Simulation summary

Task: estimate the r2SCAN meta-GGA result for Nd3Zn11 [Immm].
Answer: E_f -0.37 eV per atom

Task: estimate the r2SCAN meta-GGA result for Hf₃TiAl₈ [R3m].
Answer: calculated energy gap including spin-orbit interaction 0.00 eV

Q: What does r2SCAN meta-GGA give for Cs₉Tl₄O₃ [I23]?
A: The mass density is 5.54 g/cm^3.

Task: estimate the r2SCAN+U result for MnO2 [P42/m].
Answer: elastic stiffness constant C11 142 GPa, elastic stiffness constant C12 61.4 GPa, elastic stiffness constant C13 46.4 GPa, elastic stiffness constant C33 301 GPa, elastic stiffness constant C44 71.1 GPa and elastic stiffness constant C66 4.1 GPa

Task: estimate the r2SCAN+rVV10 result for K3UV2Se6 [C2/m].
Answer: DOS-weighted average of E − E_VBM over occupied V 3d states -1.13 eV, Se 4p electron count per atom (filled states) 4.8 and DOS-weighted average of E − E_VBM over occupied Se 4p states -2.84 eV

Task: estimate the r2SCAN meta-GGA result for barium iridate [C2/c].
Answer: interband part of Im ε(ω) at a photon energy of 3 eV 3.6 and interband part of Im ε(ω) at a photon energy of 5 eV 3.6

Task: estimate the r2SCAN meta-GGA result for Ba5Zn4In [P4/mmm].
Answer: wavelength of the dip in reflectivity 690 nm and reflectivity at the bottom of the spectral dip 55 %

Task: estimate the r2SCAN meta-GGA result for sodium thiophosphate [I-43m].
Answer: B_0 27 GPa